Computed values

We ran DFT (r2SCAN) on an O atom (bonded to 1 In, 1 Ga and 1 Zn at 1.85 to 2.09 Å) in reduced-density amorphous InGaZnO4 (ρ = 5.24 g cm⁻³) (defect-free, quenched sample 2) (remark: such values missed their lab check; a learned potential made the glass) and found that its ¹⁷O quadrupole coupling C_Q (eQV_zz/h) is -2.91 MHz and its electric-field-gradient (EFG) asymmetry η is 0.80.

When a surface O atom (bonded to H and Si, and to Hf of the adsorbate; donating an H bond to O; level with the adsorbate-free surface's top heavy atom) beside the adsorbed product of the step O-HfCl3* + H2 → O-HfHCl2* + HCl (earlier: HfCl4 binds at O-H and loses Cl as HCl) on α-cristobalite SiO2(101) with 4.9 single silanols per nm² (coverage 0.61 per nm²) is calculated with r²SCAN ΔSCF on r²SCAN+rVV10 geometries (remark: its lab check passed, but had no case like this; the product may have lower forms), the O 1s core-level binding energy (CLBE, from the surface's pre-adsorption vacuum level, aligned to one measured peak) is 539.37 eV, the O 1s core-level shift with respect to the substrate line is 1.40 eV, the initial-state component of the O 1s binding energy shift with respect to the substrate line is 1.30 eV and the O 1s final-state shift vs. the substrate line is 0.10 eV.

When the gas-phase reaction SiF3(NMe2) → SiHF3 + MeN=CH2 is calculated with r²SCAN-D4//PBE0-D3(BJ) (remark: not checked against measurements), the ΔH‡_298K for a single step is 311.2 kJ mol⁻¹.

When N on P's site next to a vacancy of P in zinc-blende GaP (space group F-43m) (in its lowest form at each charge) is calculated with hybrid DFT (HSE06) (remark: not checked against measurements), the (+/-) thermodynamic transition level above the valence band edge is 1.12 eV, the pressure coefficient of ε(+1/-1) − E_V is -42 meV/GPa and the linear pressure coefficient of E_CBM − ε(+1/-1) is 22 meV/GPa.

When a Cl atom (in Cl3Hf; bonded to Hf; one of 2 alike) of the adsorbed product of the step HfCl4 → HfCl3* + Cl* on bare Pt(111) (coverage 0.94 per nm²) is calculated with RPBE ΔSCF on r²SCAN+rVV10 geometries (remark: its lab check passed, but had no case like this; the program warned about the relaxation's electronic state; the product may have lower forms), the Cl 2p3/2 core-level binding energy relative to E_F (calibrated against one experimental peak) is 198.02 eV.

We ran r²SCAN+rVV10 with PBEsol's Born charges and ε∞ on the 8-formula-unit perovskite SrTiO3 cell containing 1 Sc and 1 Ta in place of Ti atoms (lowest arrangement found, stress-free, space group P1, pseudocubic axes a ≤ b ≤ c, single domain at 0 K and fixed strain) (remark: this method missed its lab check; a very soft mode makes the permittivity uncertain along one axis; functionals give different space groups; the cell is polar, so this may be a frozen ferroelectric's response; omits the quantum motion that keeps real SrTiO3 non-polar) and found that its smallest principal value of the zero-frequency dielectric tensor is 71.0, its intermediate principal component of the diagonalized static dielectric tensor is 183 and its maximum principal static relative permittivity is 249.

When bis(cyclopentadienyl)dimethylhafnium adsorbed on H-passivated Si(100)-2×1 with each dimer atom bonded to one H (1.18 nm² cell) is calculated with r²SCAN+rVV10, the closest Hf···H contact, Hf of the molecule to H of the surface is 3.29 angstrom.

When a Pd-on-Si substitution in zinc-blende SiGe (an ordered alloy, net spin 1 μB at charge +1 and 0 μB at charge 0) is calculated with HISS (remark: the same atoms are lower as another defect; the spin is unsure; a lower electronic state was found; the carrier changes its orbital on the way; such barriers missed their lab check, and real ones can be far lower), the activation barrier for capture of a hole at charge 0, Marcus model is 0.03 eV.

We ran ωB97M-V/SMD//B3LYP-D4 on Si–N bond cleavage in Si(NH2)3-NHSi(OH)3 (silicon nitride cluster model) via acid hydrolysis with aqueous H3O⁺ (3 further explicit waters, etchant at 1 mol/L, associative path) (remark: this method missed its lab check) and found that its third-intermediate (adduct) electronic energy relative to the reactants at infinite separation is -174.1 kJ mol⁻¹, its electronic energy of the fourth transition state relative to the separated reactants (3 H transfers) is -96.7 kJ/mol, its electronic energy of the fourth intermediate (an adduct) with respect to the isolated reactants is -146.6 kJ mol⁻¹, its electronic energy of the fifth transition state relative to the separated reactants (H transfer) is -121.6 kJ/mol, its relative electronic energy of adduct IM5 (separated reactants as zero) is -138.9 kJ mol⁻¹ and its electronic energy of the sixth transition state relative to the separated reactants (Si-N breaks) is -116.2 kJ/mol.

We ran LAK on r²SCAN geometries on an O atom (bonded to 3 In and 1 Zn; 2.89 Å from the defect) at interstitial H (charge -1; as H on metal; nearest metals Zn at 1.7 Å, Zn at 1.8 Å, In at 2.4 Å, In at 3.2 Å and Ga at 3.2 Å) in amorphous In-Ga-Zn oxide (In:Ga:Zn = 4:2:3) (remark: such values missed their lab check; a learned potential made the glass; usually not the lowest form at this charge; includes a lasting rearrangement of the glass) and found that its ¹⁷O quadrupole coupling C_Q (eQV_zz/h) is 2.39 MHz.

We ran RPA@PBEsol//r²SCAN+rVV10 on NH3 on O-precovered W(110) (half monolayer, threefold hollows, 2×1 periodicity) (coverage 0.88 per nm², intact) (remark: not checked against measurements) and found that its adsorption energy, negative when adsorption is favourable is -1.09 eV.

When Hf on Al's site in MgAl2O4 spinel (space group Fd-3m) is calculated with DD-RSH-CAM (remark: spin-orbit coupling matters here, and is left out; less sure for a partly filled d or f shell; a charge may not be stable; a lower state may be missing; the host's gap may be too wide; this method missed its lab check), the (-/2-) thermodynamic transition level above the valence band edge is 9.12 eV and the (-/2-) thermodynamic transition level below the conduction band edge is 0.12 eV.

We ran DFT (r2SCAN) on an O atom (bonded to 3 In; 3.39 Å from the defect) at interstitial H (charge -1; as a hydroxyl; nearest metals In at 2.2 Å, In at 2.4 Å, In at 2.5 Å, In at 3.0 Å and In at 3.4 Å) in In2O3 in the amorphous phase (remark: not checked against measurements; a learned potential made the glass; it may ionize in a larger cell; metals trap two of the electrons, and in HSE06 such forms are almost never as stable as charge +1; without the cell's charged background, about 0.2 eV higher per unit of positive charge; with the core hole its sign may differ) and found that its initial-state ΔBE(O 1s) vs. the O mean in the defect-free film is -0.29 eV and its ΔE_B(O 1s, initial state) with respect to the same site in the defect-free cell is 0.20 eV.

When a Ga dangling bond (backed by three N) near the interface of SiO2 on the polar faces of GaN (0.7 Å into the GaN from interface 1, the Ga face, (0001), of GaN against SiO2, total charge 0, reaction: among the atoms of Ga• + HF, a step that breaks N-Ga, Ga-F and O-H and forms Ga-H, Ga-F and Ga-O) is calculated with RPBE (remark: one path at one site in one model; a more direct path may be much lower; more than one step, with one saddle converged; not checked against measurements), the forward reaction barrier is 1.94 eV and the reverse reaction barrier is 0.52 eV.

We ran LC-ωPBE-D3(BJ)/SMD//B3LYP-D4 with no outer waters on the complex formation step NH3 + [Co(H2O)6]³⁺ ⇌ [Co(NH3)(H2O)5]³⁺ + H2O in aqueous medium (remark: the same calculation in ωB97M-V/SMD missed its lab check; the method's mean absolute error on like measurements is 8.8 log units) and found that its log10 of the association constant at 25 °C is 13.6.

When the band of the antisymmetric N-H stretch of hydrogen-bonded NH2 bonded to Hf and Si (one mode per cell) at the reacting site before the step N-HfCl3* + NH3 → N-HfCl2(NH2)* + HCl (earlier: HfCl4 binds at N-H and loses Cl as HCl) on β-Si3N4(0001) surface terminated with 6.0 NH2 and 6.0 NH per nm² (1.5 nm² cell) is calculated with r²SCAN+rVV10 (remark: such values missed their lab check in r2SCAN+rVV10), the harmonic normal-mode frequency is 3468 cm^-1 and the ω_harm (D in place of H) is 2549 cm^-1.

We ran r²SCAN+rVV10 on phenol adsorbed on fluorinated α-Al2O3(0001), with 15.3 bridging F per nm² (coverage 0.73 per nm², intact) and found that its adsorption-induced deformation energy of the surface is 0.01 eV, its E(adsorbate in adsorbed geometry) − E(relaxed free adsorbate) is 0.00 eV, its interaction energy (E_int) of the distorted fragments, adsorbate and surface is -0.48 eV and its non-local van der Waals contribution to the adsorption energy is -0.33 eV.

We ran scalar-relativistic Hartree-Fock on an isolated neutral Xe–Os atom pair (lowest electronic state found, head-on collision, by centre-of-mass energy) (remark: not checked against measurements) and found that its minimum approach distance at an energy of 300 eV is 1.028 angstrom, its minimum approach distance at an energy of 1000 eV is 0.766 angstrom and its minimum approach distance at an energy of 3000 eV is 0.563 angstrom.

We ran r²SCAN+rVV10//rev-vdW-DF2 on AlCl3 adsorbed on Al-terminated γ-TiAl(110) (remark: the same calculation in rev-vdW-DF2 missed its lab check on binding energies; the slab's lower magnetic state isn't used) and found that its adsorption Gibbs free energy ΔG_ads(T, p) at T = 200 °C and p = 10 Pa, harmonic approximation is -0.87 eV, its adsorption Gibbs free energy ΔG_ads(T, p) at T = 300 °C and p = 10 Pa, harmonic approximation is -0.62 eV and its adsorption Gibbs free energy ΔG_ads(T, p) at T = 400 °C and p = 10 Pa, harmonic approximation is -0.37 eV.

When Y-doped wurtzite Al0.75Sc0.25N with Y on 16.7% of cation sites ((0001) film at -2% biaxial strain, one quasi-random Al28Sc12Y8N48 cell) is calculated with r²SCAN+rVV10 (remark: not checked against measurements), the static dielectric constant perpendicular to c at fixed strain is 10.18 and the ε_zz (static, z ∥ c) at constant strain is 13.13.

When a C atom (bonded to 3 H and O) of intact adsorbed MeOH on clean Rh(111) (coverage 1.01 per nm²) is calculated with PBEsol ΔSCF on r²SCAN+rVV10 geometries (remark: not checked against measurements), the core-level C 1s binding-energy shift (relative to C bonded to 3 H and O in gaseous MeOH, after adding the adsorbate-free surface's work function) is -1.26 eV.

We ran transition-state theory on r²SCAN+rVV10 on the reaction [C6H17N2Si]* + Ru(EtCp)2 → EtCp* + [C6H17N2Si]Ru(EtCp)* (Ru(EtCp)2 = bis(ethylcyclopentadienyl)ruthenium) at a full inhibitor layer of bis(dimethylamino)dimethylsilane (bound by SiMe2(NMe2)2 → SiC6H17N2* + ½ H2; 1.9 per nm²) on bare Ru(0001) (1.57 nm² cell, gas at 10 Pa) (remark: not checked against measurements; a structure isn't fully relaxed; from a constrained structure, not a true saddle; with estimated vibrations) and found that its log10 of the first-order pre-exponential factor for reaction of the adsorbed species in s⁻¹ at 250 °C is 12.8 and its log10 of the forward rate constant from the adsorbed state (s⁻¹) at 250 °C is -28.2.

When the reaction F* + BuSH → SBu* + HF (BuSH = butanethiol) on amorphous HfO2 bearing 6.7 fluorine atoms per square nanometer (1.19 nm² cell, gas at 10 Pa) is calculated with transition-state theory on optB88-vdW//r²SCAN+rVV10 (remark: r2SCAN+rVV10 missed its lab check on sticking probabilities; includes a rearrangement of the surface; one patch of a glass that a learned potential made; the slab has a lower form), the Arrhenius activation energy of the reaction from the adsorbed state at 250 °C is 1.58 eV and the log10 of the forward rate constant from the adsorbed state (s⁻¹) at 250 °C is -2.5.

When an O vacancy holding one H in amorphous In-Ga-Zn oxide (In:Ga:Zn = 10:1:1) (charge +1, with H bonded to In at 1.92 Å, In at 2.15 Å, and 2.70 Å from the nearest O) is calculated with DFT (r2SCAN) (remark: a learned potential made the glass; this method's wavenumbers just missed their lab check), the highest hydrogen mode frequency, harmonic is 1183 cm^-1 and the Bader charge on H is -0.47 e.